PBE+D3 predicts that a nanosheet of S2SeSn3Te3 (remark: doubtful: it includes the strain energy of another functional's geometry) has a ΔE_mix vs. isostructural 2D Sn3S2Se4 and 2D Sn3S2Te4 of -6.296 meV/atom. GGA-PBE gives Mo6C5 in C2/m a near-Fermi-level density of states (DOS, window half-width ≈ 0.4 eV) of 0.588 states/eV per atom.